triclinic Br5 Fe4 H3 O3 [P1], element: Fe; PBEsol+U+V; mean U_LR: 6.14 eV; average metal–ligand intersite Hubbard V from linear response: 0.21 eV; d-orbital contribution to the valence band maximum from PBEsol+U+V: 6 %
α-Fe2O3 [R-3c]; r2SCAN+U; highest magnetic moment on any atom: 3.89 Bohr magnetons; magnetisation μ$_{0M}$: 0.00 T; magnetic energy difference ΔE = E$_{other}$ − E$_{FM}$ (lowest-energy other order): -253.8 meV per magnetic atom; vs lab value: ordered moment = 4.9 μB (α, for Fe, 4.2 K), saturation magnetisation = 0.00276 T (hematite (α), weak moment from spin canting)